Computed values

am-InGaZnO4 with a surface OH concentration of 6.9 per nm², surface Zn atom (bonded to 4 O; 2.6 Å below the adsorbate-free surface's top heavy atom) beside intact adsorbed ZrCl4, coverage 0.86 × 10¹⁴ cm⁻²; HSE06 ΔSCF on r²SCAN+rVV10 geometries (remark: its lab check passed, but had no case like this; one small patch, and a learned potential made the glass; the surface is metastable, as it has a lower form; a bond of the surface opens); Zn 2p3/2 binding energy shift relative to the substrate peak: -0.15 eV
reaction acac* → CH3C(CH)O* + CH3CO* on Ru(10-15), acac: acetylacetonate; RPBE//rev-vdW-DF2; forward activation barrier from the adsorbed reactant: 0.64 eV
amorphous SiO2 film surface with an areal OH density of 4.1/nm², full inhibitor layer of pivalic acid (bound by tBuCOOH + OH* → C5H9O2* + H2O), 1.45 nm² supercell, coverage of 2.8 molecules/nm²; rev-vdW-DF2//r²SCAN+rVV10 (remark: r2SCAN+rVV10 missed its lab check on layers' densities and losses; one patch of a glass that a learned potential made; the slab has a lower form); average ΔE of reaction per molecule: 0.00 eV; reaction energy for re-adsorption of the most weakly bound molecule: 0.06 eV
elemental silicon-I, Mn in an interstitial position, M_tot = 4 μ_B at q = +1, M_tot = 3 μ_B at q = 0; HISS (remark: such values missed their lab check); relaxation energy in charge state +1, from the equilibrium geometry of charge state 0: 0.07 eV; Huang–Rhys factor on the q = +1 potential energy surface, starting from the q = 0 structure: 2.9; accepting-mode phonon energy ħΩ for charge state +1, along the +1/0 configuration coordinate: 25 meV; accepting-mode phonon energy ħΩ for charge state 0, along the +1/0 configuration coordinate: 24 meV; emission bandwidth at 0 K for hole capture by a center of charge 0: 0.09 eV
RuO4 adsorbed on hydroxylated monoclinic HfO2(-111), with 2.3 terminal OH, 2.3 bridging OH and 2.3 H2O per nm², coverage 0.76 per nm², intact; ωB97M-V//r²SCAN+rVV10 (remark: not checked against measurements; a bond of the surface opens); ΔE_ads (negative means binding): -0.59 eV